orthorhombic V3Mo2Ru (Cmmm) / DFT (r2SCAN) / shear modulus: 102 GPa / Young's modulus: 268 GPa
hexagonal Ba(SH)Br (P63mc) / r2SCAN+rVV10 / shear modulus: 6 GPa / Young's modulus: 17 GPa
HfSnSe3 (Pnma) / r2SCAN+rVV10 / shear modulus: 18 GPa / Young's modulus: 44 GPa
Hg2Sn2Sb3P (C2) / r2SCAN+rVV10 / shear modulus: 22 GPa / Young's modulus: 56 GPa
orthorhombic TiAsTe (Immm) / r2SCAN+rVV10 / shear modulus: 73 GPa / Young's modulus: 173 GPa
Pt2Te3 (R-3m) / DFT (LDA) / shear modulus: 42 GPa / Young's modulus: 108 GPa
TaAs2 (C2/m) / DFT (r2SCAN) / shear modulus: 105 GPa / Young's modulus: 254 GPa
orthorhombic TaNb2Au (Cmmm) / DFT (LDA) / shear modulus: 64 GPa / Young's modulus: 175 GPa
hexagonal RbSr(CO3)F (P-6m2) / DFT (r2SCAN) / shear modulus: 25 GPa / Young's modulus: 63 GPa
hexagonal Sm(OH)3 / r2SCAN+rVV10 / shear modulus: 30 GPa / Young's modulus: 80 GPa
HfTcB2 (Pnma) / DFT (r2SCAN) / shear modulus: 140 GPa / Young's modulus: 356 GPa
Li2TiV2O6 (C2/m) / r2SCAN+U / shear modulus: 63 GPa / Young's modulus: 157 GPa